Computed values

| compound | system | functional | remark | molecular adsorption energy (negative if bound) [eV] |
|---|---|---|---|---|
| bare TiN(100) slab | tricarbonyl(2,3-dimethylbutadiene)ruthenium adsorbed on a full inhibitor layer of ethanol (bound by EtOH → C2H5O* + ½ H2; 6.7 per nm²), less one molecule per cell,, 1.78 nm² surface unit cell | rev-vdW-DF2//r2SCAN+rVV10 | not checked against measurements; its electronic state is in doubt | -0.51 |
| amorphous HfO2 with 6.7 OH per nm² | H2O adsorbed on a full inhibitor layer of butylamine (bound by BuNH2 + OH* → C4H10N* + H2O; 4.2 per nm²), 1.19 nm² cell | rev-vdW-DF2//r2SCAN+rVV10 | r2SCAN+rVV10 missed its lab check on layers' densities and losses; one patch of a glass that a learned potential made | -0.75 |
| clean Mo(110) surface | MoO2Cl2 adsorbed on a full inhibitor layer of hexanethiol (bound by HexSH → C6H13* + S* + ½ H2; 2.6 per nm²), 1.54 nm² surface unit cell | rev-vdW-DF2//r2SCAN+rVV10 | not checked against measurements; the inhibitors move aside, over an unknown barrier | -2.13 |
| amorphous SiO₂ surface with an OH density of 4.1 nm⁻² | trimethylaluminium adsorbed on a full inhibitor layer of bis(dimethylamino)dimethylsilane (bound by SiMe2(NMe2)2 + H* → SiC4H12N* + C2H7N; 2.1 per nm²), less one molecule per cell,, 1.45 nm² surface unit cell | optB88-vdW//r2SCAN+rVV10 | not checked against measurements; one patch of a glass that a learned potential made; the reference layer relaxed to a lower form; the slab has a lower form | -1.17 |
| bare Ru(0001) | (cyclopentadienyl)tris(dimethylamido)hafnium adsorbed on a full inhibitor layer of trichloro(propyl)silane (bound by Si(nPr)Cl3 → SiC3H7Cl* + 2 Cl*; 1.3 per nm²), less one molecule per cell,, 1.57 nm² cell | rev-vdW-DF2//r2SCAN+rVV10 | not checked against measurements; the inhibitors move aside, over an unknown barrier | -2.96 |
| amorphous Al₂O₃ surface with an OH density of 7.2 nm⁻² | tricarbonyl(trimethylenemethane)ruthenium adsorbed on a full inhibitor layer of butylphosphonic acid (bound by BuPO3H2 + OH* → PC4H10O3* + H2O; 5.4 per nm²), less one molecule per cell,, 1.11 nm² surface unit cell | r2SCAN+rVV10 | not checked against measurements; one patch of a glass that a learned potential made; the reference layer relaxed to a lower form; the slab has a lower form | -0.60 |
| bare Cu(111) | RuO4 adsorbed on a full inhibitor layer of aniline (bound by aniline → C6H6N* + ½ H2; 5.4 per nm²), less one molecule per cell,, 1.48 nm² cell | optB88-vdW//r2SCAN+rVV10 | not checked against measurements; it binds more strongly between the inhibitors; the adsorbed precursor is ionized, so this holds only at about one per cell | -0.70 |
| amorphous Ta2O5 with 4.7 OH per nm² | MoO2Cl2 adsorbed on a full inhibitor layer of trimethoxy(propyl)silane (bound by Si(nPr)(OMe)3 + H* → SiC5H13O2* + CH4O; 1.6 per nm²), less one molecule per cell,, 1.27 nm² cell | optB88-vdW//r2SCAN+rVV10 | not checked against measurements; one patch of a glass that a learned potential made; the slab has a lower form | -1.18 |
| bare W(110) | bis(ethylbenzene)molybdenum adsorbed on a full inhibitor layer of aniline (bound by aniline → C6H6N* + ½ H2; 2.0 per nm²), less one molecule per cell,, 1.48 nm² cell | rev-vdW-DF2//r2SCAN+rVV10 | not checked against measurements; a structure isn't fully relaxed | -3.01 |
| amorphous TiO₂ surface with an OH density of 4.1 nm⁻² | H2 adsorbed on a full inhibitor layer of butanethiol (bound by BuSH + OH* → C4H9S* + H2O; 2.7 per nm²), 1.46 nm² surface unit cell | optB88-vdW//r2SCAN+rVV10 | r2SCAN+rVV10 missed its lab check on layers' densities and losses; one patch of a glass that a learned potential made | -0.16 |
| Si(100)-(2×1), with one Cl on each dimer atom | PCl3 adsorbed, 1.18 nm² cell | HSE06-D3(BJ)//r2SCAN+rVV10 | not checked against measurements | -0.36 |
| bare C54-phase TiSi₂(001) | tricarbonyl(cycloheptatriene)molybdenum adsorbed, 1.57 nm² surface unit cell | RPBE//r2SCAN+rVV10 | not checked against measurements; a lower, reacted state exists; includes a rearrangement of the surface; the adsorbed molecule has a nearly broken bond; the slab has a lower form | -0.58 |
| AlN(0001) with 3/4 ML NH₂ and 1/4 ML NH₃ on the top-layer Al atoms | Hf(NO3)4 adsorbed, 1.00 nm² surface unit cell | ωB97M-V//r2SCAN+rVV10 | not checked against measurements; the adsorbed molecule has a nearly broken bond; the polar slab has an unscreened field | -1.03 |
| amorphous Si3N4 with 4.3 NH2 and 4.3 NH per nm² | MoCl5 adsorbed on a full inhibitor layer of CF3COOH (bound by CF3COOH + NH2* → C2O2F3* + NH3; 3.4 per nm²), 1.16 nm² cell | rev-vdW-DF2//r2SCAN+rVV10 | not checked against measurements; one patch of a glass that a learned potential made; the slab has a lower form | -0.50 |